Calculated properties

Task: estimate the DFT-PBEsol result for the (301) surface of tetragonal Mo5Si3 (space group I4/mcm).
Answer: work function 4.49 eV

Task: estimate the DFT-r2SCAN result for a (01-11) slab of CV2 (space group P-3m1, no. 164).
Answer: work function 4.70 eV